Computed values

crystal	symmetry	case	theory	remark	result
Ba3Sn2P4	P21/c	Se on P's site, site 4e at 0.07 0.68 0.2, in the growth that favours it most	r2SCAN+rVV10 with HSE06 band edges	further charges may be stable	formation energy (EF = Eg/2) 0.46 eV
BiCoO(AsO₄)	P1̄, no. 2	(100) face, BiO-terminated, with O beneath	r2SCAN+U	-	specific surface energy 0.47 J/m2
2H-WS₂	-	Si on the W site	r2SCAN+rVV10 with HSE06 band edges	-	unpaired electron count at charge -1 1; unpaired electron count at charge -2 0.00
(110) Co(BF₄)F surface	C2/c, no. 15	F-terminated, with BF beneath	r2SCAN+U	-	direction-averaged surface stress (tensile positive) 0.2 N/m
(010) Sr₃Ni₄Ge₄ surface	Immm, no. 71	Sr₃Ni₄Ge₄-terminated, with Sr₃Ni₄Ge₄ beneath	DFT-r2SCAN	-	direction-averaged surface stress (tensile positive) 0.6 N/m
ZnAlON	Pmc2₁, no. 26	Ni on the Zn site, assuming phase equilibrium with the bulk decomposition products	r2SCAN with HSE06 band edges	further charges may be stable	formation energy (EF = Eg/2) 2.66 eV
Bi₂WO₆	Pca2₁, no. 29	-	r2SCAN with HSE06 band edges	-	p-type limit of EF − EV 1.35 eV
2H-WSe₂	-	defect pair of Nb on the W site and O on the Se site	DFT-r2SCAN	-	pairing energy (isolated defects minus complex) for (Nb(W)–O(Se))′ from Nb(W)′ + O(Se)× 0.19 eV
Mg₂HgS₃	Fdd2, no. 43	Fe on the Mg site, 8a (0, 0, 0), allowed μi giving the lowest defect ΔHf	r2SCAN with HSE06 band edges	-	E_f(q = +2, EF = E_VBM) -1.18 eV; E_f(q = +1, EF = E_VBM) -1.28 eV; E_f(q = 0, EF = E_VBM) 0.26 eV; E_f(q = -1, EF = E_VBM) 3.20 eV
Pd2OCl2	I41/amd	(101) surface, ending in Cl over Pd and, on the other side, ending in Cl over O	DFT-r2SCAN	-	avg. surface energy γs 0.59 J/m2; position of filled surface states above the valence band edge 0.33 eV; directionally averaged mean tensile surface stress f 0.3 N/m
W₂SeS₃	Pm, no. 6	S vacancy, Wyckoff site 1b, x = 0.33, y = 0.5, z = 0.24	r2SCAN+rVV10 with HSE06 band edges	-	unpaired electron count at charge 0 0.00; unpaired electron count at charge -1 1
(101) CuGe₂As₃ surface	Imm2, no. 44	As-terminated, with 2 As beneath	DFT-r2SCAN	-	workfunction 5.59 eV
Ag₂₅Bi₃O₁₈	P3̄, no. 147	Bi vacancy, 1b site (0, 0, 0.5), in equilibrium with the compound's decomposition products	r2SCAN with HSE06 band edges	further charges may be stable	formation energy (EF = Eg/2) 2.72 eV
Rb₂S₂	P6̄2m, no. 189	N on the S site, 2e (0, 0, 0.32), under optimal growth conditions for forming this defect	r2SCAN+rVV10 with HSE06 band edges	-	E_f(q = +1, EF = E_VBM) 2.18 eV; E_f(q = 0, EF = E_VBM) 3.34 eV; E_f(q = -1, EF = E_VBM) 6.03 eV
L12 FeNi3	Pm-3m	dilute Ag solute	DFT-r2SCAN	it replaces Fe	E_sol at the solubility limit 0.96 eV; change in volume on solute incorporation 5.1 Å³ per solute atom
Y11Ni4In9	Cmmm	(010) surface, ending in 2 Y over Y	DFT-r2SCAN	-	workfunction 3.08 eV
(100) Mg₆HfS₈ surface	Fm3̄m, no. 225	Mg₂HfS₄-terminated, with Mg₄S₄ beneath, from the bulk band edges	DFT-r2SCAN	-	IP 5.84 eV
(001) LaPdIn₂ surface	Cmcm, no. 63	In-terminated, with In beneath and, on the other side, LaPd-terminated, with In beneath	DFT-r2SCAN	-	avg. surface energy γs 1.12 J/m2; directionally averaged mean tensile surface stress f 0.7 N/m
Ba₂Ir	C2/m, no. 12	-	r2SCAN+rVV10	-	energy cost of exfoliation per unit area (ΔE_exf) 31.9 meV Å⁻²; E_exf 168 meV/atom; density of states D(EF) of the free-standing layer 0.83 per eV per atom; work function W of the 2D sheet 2.45 eV; layer thickness d (between outermost atomic centres) 3.76 Å
GaAs	-	defect pair of O on the As site and an As vacancy	DFT-r2SCAN	the host may rearrange around O_As–v_As(+2); O_As–v_As can rearrange into a lower defect	metastable (+2/+1) defect level above the top of the valence band 0.21 eV
Ga2GeSe	I-42d	Se on Ge's site	DFT-HSE06	further charges may be stable	(+2/+1) defect level above the top of the valence band 1.18 eV; (+2/+1) defect level below the bottom of the conduction band 0.02 eV; (+1/0) defect level above the top of the valence band 1.20 eV; (+1/0) defect level below the bottom of the conduction band 0.00 eV
LaGaTe₂	P2₁/m, no. 11	Te vacancy, at (0.72, 0.25, 0.93) on a 2e lattice site	DD-RSH-CAM	-	(-2/-3) defect level above the top of the valence band 1.15 eV; (-2/-3) defect level below the bottom of the conduction band 0.22 eV
Zr2Rh	I4/mcm	(211) surface, ending in Rh over Zr	DFT-r2SCAN	-	shift of the outer Rh atoms toward the vacuum, relative to the slab midplane -0.12 Å
(100) Ba₂SmReO₆ surface	Fm3̄m, no. 225	O-terminated, with 2 Ba beneath	DFT-r2SCAN	-	workfunction 1.76 eV
K-phase YSiO2N	C2/c	(110) surface, ending in N over Si	DFT-r2SCAN	-	shift of the outer N atoms toward the vacuum, relative to the slab midplane 0.07 Å
(110) cubic Rb₂TiF₆ surface	-	terminated by 2 F, with Rb₂TiF₂ beneath, from the bulk band edges	DFT-HSE06	-	electron affinity 3.02 eV
CuSeO4·5H2O	P-1	(01-1) surface, ending in H (out of SeH) over OH (out of O2H), O (out of OH), H, H (out of OH), O (out of O2H), OH, Se (out of SeH) and H	r2SCAN+rVV10	-	specific surface energy 0.28 J/m2
ScGa₃N₄	Cm, no. 8	C on the N site, Wyckoff position 2a (0.31, 0, 0.3)	r2SCAN with HSE06 band edges	-	unpaired electron count at charge +3 0.00; unpaired electron count at charge 0 1; unpaired electron count at charge -1 0.00
Ca₃Ge₄	P6₃/m, no. 176	Al on the Ge site, 6h position, fractional coordinates 0.37, 0.06, 0.25	r2SCAN with HSE06 band edges	-	unpaired electron count at charge 0 1; unpaired electron count at charge -1 0.00
(111) Y₂CoF₈ surface	C2/m, no. 12	terminated by 2 F, with F beneath, from the bulk band edges	DFT-HSE06	-	electron affinity 2.48 eV
GaSb	-	antisite Ga on the Sb sublattice	DFT-HSE06	Ga_Sb(0) may not be converged; another spin is within 0.1 eV	net spin moment at charge 0 0 μB
InGaZnO₄	P2/m, no. 10	zinc divacancy, atomically ordered alloy	DFT-r2SCAN	v_Zn–v_Zn can rearrange into a lower defect	pairing energy (isolated defects minus complex) for (V(Zn)–V(Zn))′′′ from V(Zn)′′ + V(Zn)′ -0.44 eV